First-principles data

Compound & Space group & System & Method & Remark & Result & expt. \\
\hline
Fe5Pt3Pd2 & P4/mmm & - & PBEsol & - & transverse elastic wave velocity in the polycrystal 2.790 km s⁻¹; elastic-constant Debye temperature TD 391.0 K & - \\
ordered InP0.625As0.375 & Cm & indium-site iron (site 5 of 6), site fraction 1/16 & r²SCAN & - & cell parameter a 11.89 Å; cell parameter along the b axis 8.421 Å; c 10.30 Å; mean dopant-site bond length (CN = 4) 2.426 Å; relative variation of the volume per atom -1.535 % & - \\
Y2NiF8 & C2/m & (001) slab, film 8.6 angstroms in thickness & PBEsol+U & - & maximum atom-resolved spin moment 1.783 μ_B & - \\
Fe5CoNi4 & P4/m & - & r²SCAN & - & formation enthalpy -0.08 eV/atom & - \\
Hf6VSb2 & P31m & - & vdW-DF2 & - & density of states N(E) averaged over approximately EF ± 0.4 eV 0.796 states/eV per atom & - \\
SrMnTeO6 & P312 & - & HSE12 & - & CBM effective mass 2.07 mₑ & - \\
BaSe3 & Cmcm & (001) slab, film 11.7 angstroms in thickness & r2SCAN+D4 & - & specific surface energy 0.28 J m-2 & - \\
KNa2SbCl6 & R3 & sodium-site lead (site 1 of 2), site fraction 1/8 & TPSSh & - & calculated largest spacing between adjacent energy levels near the Fermi level 3.449 eV; total spin moment ms of the cell 1 μ_B; maximum atom-resolved spin moment 0.159 μ_B & - \\
V4Cr3Ga & P4/mmm & neutral Cr-on-Ga antisite, 32-atom cell, from the pure elements & PET-OMat-S (machine-learned potential) & - & E_f 0.08 eV & - \\
Sc4Ru3Pd & P4/mmm & neutral Ru vacancy (site 3 of 3), 32-atom cell & r2SCAN-L & - & density of states N(E) averaged over approximately EF ± 0.4 eV 0.527 states/eV per atom & - \\
LaMnSbO6 & P312 & (11-20) slab, film 7.7 angstroms in thickness & TASK & - & net magnetization 0.33 μB/atom & - \\
Cd3Zn2S5 & C2 & P substituting for S (site 2 of 3), 10% P & DD-r2SCANH & doubtful: the moment doesn't fit the electron count, so bands are partly filled on this k-mesh & calculated largest spacing between adjacent energy levels near the Fermi level 1.948 eV; calculated energy separation between the highest filled and lowest empty states 0.000 eV; total spin moment ms of the cell 0.500 μ_B; maximum atom-resolved spin moment 0.126 μ_B & - \\
Hf3Cu4Si2 & P-62m & copper-site nickel (12-fold site), site fraction 1/12 & r²SCAN & - & density of states N(E) averaged over approximately EF ± 0.4 eV 0.324 states/eV per atom & - \\
Y3AuZn2Al2Ga & Amm2 & - & MACE-MPA-0 (machine-learned potential) & - & B0 79 GPa & - \\
CoNiCu4 & R-3m & (11-20) slab, film 5.7 angstroms in thickness & PBEsol & - & average distance from each atom to its closest neighbor 2.306 Å; z_max − z_min of the slab's atomic positions 4.024 Å; minimum nearest-neighbour distance 2.281 Å & - \\
Nb7Ru & I4/mmm & - & PBEsol & - & B0 203 GPa & - \\
FrMnBr3 & P63/mmc & neutral missing bromine atom, 30-atom simulation cell, with respect to the elemental phases & r2SCAN+rVV10 & not the ground state & E_f 3.86 eV & - \\
corundum-type In2S3 & - & (10-10) slab, film 5.7 angstroms in thickness & sX-LDA & - & calculated minimum direct band gap 2.519 eV & bulk In2S3 (β, tetragonal, spinel type, I41/amd): smallest direct gap 2.03 eV \\
RhZn2Ga & P21/m & - & r²SCAN & - & minimum nearest-neighbour distance 2.424 Å & - \\
WMoSTe3 & P3m1 & neutral missing tungsten atom (next to 3 S and 3 Te), 48-atom simulation cell, with respect to the elemental phases & optB88-vdW & doubtful: it includes the strain energy of another functional's geometry & E_f 2.50 eV & - \\
CdHg2Zn2Te5 & P1 & - & r²SCAN & - & cell parameter a 4.509 Å; cell parameter along the b axis 4.509 Å; c 18.68 Å & - \\
Sc6Co3AsP2 & C2 & - & SevenNet-0 (machine-learned potential) & - & B0 97 GPa & - \\
Ti3MnO8 & Cm & - & PBEsol & - & average volume per atom 11.5 A^3/atom & - \\
Sc5Al3 & I4/mmm & (100) slab, film 6.5 angstroms in thickness & r2SCAN+rVV10 & - & density of states N(E) averaged over approximately EF ± 0.2 eV 1.389 states/eV per atom & - \\